formula, system, method, remark, ¹⁷⁷Hf Fermi contact hyperfine interaction [MHz], ¹⁷⁷Hf dipolar HFC A_dip (A∥ = A_iso + 2A_dip) [MHz]
monoclinic hafnium oxide, "substitutional lutetium impurity at the hafnium site (LuHf), charge 0, spin 1/2, about C1 symmetry, nucleus: Hf with 7 O at 2.04 to 2.20 Å, 2.11 Å from the atom with the most spin", PBEsol on HSE06 geometries, "a lower, rearranged state exists; the isotropic part lacks core polarization", -13.0, -0.36